Calculated properties

cyclo-C(CC)CCCHCH adsorbed on the Al/Ru-terminated RuAl(110) surface by RPBE//rev-vdW-DF2 (remark: the same calculation in rev-vdW-DF2 missed its lab check) => formation energy ΔEf with respect to gaseous CH4 and H2 10.98 eV
amorphous In-Ga-Zn oxide (In:Ga:Zn = 2:3:1), O atom (bonded to 1 In, 2 Ga and 1 Zn; 3.85 Å from the defect) at interstitial H (charge +1; as a hydroxyl; nearest metals Ga at 2.4 Å, Ga at 2.6 Å, In at 2.7 Å, Ga at 2.8 Å and Ga at 3.0 Å) by LAK on r2SCAN geometries (remark: such values missed their lab check; a learned potential made the glass; the sign means little, as η is near 1) => C_Q(¹⁷O) -2.14 MHz
reaction Al(CH3CH(CH2)CH3)2(Me-amd)* → Al(CH3CH(CH2)CH3)2* + Me-amd* on Al/Cu-terminated η2-CuAl(001) (axes b < c < a), Me-amd: N,N'-dimethylacetamidinate by RPBE//rev-vdW-DF2 (remark: this method puts whole depositions too far uphill) => reaction energy at infinite separation of the adsorbed species -0.59 eV
hydroxylated rutile SnO2(110) with surface densities of 4.7 terminal and 4.7 bridging OH per nm², surface O atom (bonded to 2 Sn, and to Sn of the adsorbate; 0.7 Å below the adsorbate-free surface's top heavy atom) beside the adsorbed product of the step O-H* + O-Sn(NMe2)3* → (O)2Sn(NMe2)2* + HNMe2 (earlier: Sn(NMe2)4 binds at O-H and loses NMe2 as HNMe2), θ = 0.78 nm⁻² by PBEsol ΔSCF on r2SCAN+rVV10 geometries (remark: its lab check passed, but had no case like this; the product may have lower forms) => BE(O 1s) relative to E_vac of the surface prior to adsorption (single-line experimental calibration) 536.46 eV, oxygen 1s core-electron binding energy shift (ΔCEBE) from the same level in the substrate 0.52 eV
anatase TiO2:Zn,W (1 Zn and 1 W at Ti sites, 16-formula-unit cell), energetically preferred among the configurations studied, free of stress, space group No. 25 (Pmm2), a ≤ b (ideal anatase host axes) by r2SCAN+rVV10 (remark: not checked against measurements; includes local shifts around the defects) => mean Ti polar displacement along the a axis 0.000 Å, average b-axis polar displacement of titanium atoms 0.000 Å, polar displacement parallel to c averaged over titanium sites 0.007 Å, ionic polarization calculated from formal charges 1.8 μC cm⁻²
OH/H-terminated Si(100)-(2×1) (one of each per dimer, all OH on the same side of the dimer row), band of the Mo-Cl stretch of Cl bonded to Mo (mixed with the skeletal bend at Mo bonded to Cl and three O; one mode per cell) at the reacting site before the step O-H* + O-MoO2Cl* → (O)2MoO2* + HCl (earlier: MoO2Cl2 binds at O-H and loses Cl as HCl), 1.2 nm² supercell by rev-vdW-DF2 (remark: not checked against measurements) => out-of-plane IR intensity per cell 22 km/mol
one vanadium atom on an unsupported GaS monolayer with one sulfur vacancy on the upper side, adsorption geometry, approach from the underside by r2SCAN+rVV10 => electrons lost by V according to Bader charge analysis 1.24 e, V magnetic moment (Hirshfeld) 2.75 μB, net magnetic moment (spin) 3 μB, closest V–S distance 2.35 Å, closest V–Ga distance 2.75 Å
4H-silicon carbide, gallium–nitrogen complex (GaSi–NC), 4H polytype, charge 0, on the Si site with 4 C at 1.89 to 1.90 Å and the C site with 4 Si at 1.88 to 1.90 Å, atom: N with 3 Si at 1.85 Å and 1 Ga at 2.09 Å, part of the defect by r2SCAN ΔSCF (remark: such values missed their lab check) => N 1s binding energy minus that of nitrogen substituting for carbon in charge state +1 -0.94 eV, initial-state term of ΔEB(N 1s) (reference: N on the C site, defect charge +1) -0.97 eV, final-state contribution to the N 1s core-level shift relative to N on the C site in charge state +1 0.03 eV
a single Zn adatom at a B step (with a triangular microfacet) of Pd(111) by PBEsol (remark: the program warned about an electronic state) => closest Pd contact distance at the base of the step 2.45 Å, AIM atomic charge at the step's foot 0.42 e, magnitude of the Hirshfeld-partitioned spin moment at the step foot 0.00 μB
magnesium zinc oxide MgZnO2 [Pmc21, No. 26], substitutional yttrium on the zinc site (YZn), ordered alloy by DD-RSH-CAM (remark: a further charge may be stable; this method missed its lab check) => most positive thermodynamically stable charge state 1 e, lowest charge state that is stable 0.00 e
amorphous In-Ga oxide (In:Ga = 1:1), O atom (bonded to 2 In and 1 Ga; 3.99 Å from the defect) at interstitial H (charge +1; as a hydroxyl; nearest metals Ga at 2.4 Å, In at 2.6 Å, In at 2.6 Å, In at 2.7 Å and In at 2.9 Å) by r²SCAN (remark: such values missed their lab check; a learned potential made the glass) => C_Q(¹⁷O) 5.44 MHz, EFG tensor asymmetry 0.30
missing O atom near the interface of noncrystalline Al2O3 with the β-Ga2O3(-201) surface, site 6.0 Å inside β-Ga2O3, measured from interface 1, coordinated by 4 Ga by HSE06 (remark: one site in one model; shallow levels aren't counted) => favored defect charge state with the Fermi level at EV of β-Ga2O3 2 e, thermodynamically stable charge state with Fermi level at the conduction band edge of β-Ga2O3 0.00 e
F* on Si-terminated IrSi(011) (b < a < c) pre-covered with 15.3 Si nm⁻², 1.57 nm² surface supercell by rev-vdW-DF2 (remark: the surface itself rearranges; the layer is metastable) => minimum adsorbate–surface F–Si distance 1.62 Å
AlN (aluminum nitride), boron–gallium complex (BAl–GaAl), charge +1, spin 1/2, about C1 symmetry, nucleus: N with 3 Al at 1.88 to 1.90 Å, with the most spin by HSE06 => smallest-magnitude principal value of the ¹⁴N hyperfine tensor -12.3 MHz, nitrogen-14 hyperfine interaction tensor eigenvalue with the middle absolute value -12.5 MHz, ¹⁴N HFC tensor principal value of greatest magnitude 98.4 MHz, core contribution to A_iso(¹⁴N) -36.5 MHz
melt-quenched amorphous InGaZnO4 (quench rate 270 K/ps), O atom (bonded to 3 In and 1 Ga; 3.84 Å from the defect) at interstitial H (charge +1; as a hydroxyl; nearest metals Ga at 2.4 Å, Zn at 2.5 Å, Ga at 3.2 Å, Ga at 3.3 Å and In at 3.4 Å) by r²SCAN (remark: not checked against measurements; a learned potential made the glass; without the cell's charged background, about 0.2 eV higher per unit of positive charge; with the core hole its sign may differ) => O 1s BE shift (initial state only) vs. mean O BE of the defect-free film 0.61 eV, initial-state O 1s core-level binding energy shift relative to the same atom in the defect-free structure 0.31 eV
α-cristobalite SiO2(101) surface with 4.9 single silanols/nm², etch step (*O)2SiF2 + HCl(g) + NH3(g) → (*O)SiClF2 + *OH + NH3(g) (HCl breaking the Si-O back bond, with NH3 as the proton's relay; once the site has reacted with 1 HF), 1.63 nm² supercell by HSE06-D3(BJ)//r2SCAN+rVV10 with a ωB97M-V cluster correction (remark: not checked against measurements; a proton is already shared or passed in the adsorbed state) => coadsorption energy E_coads of both reactant molecules (negative = bound) -1.83 eV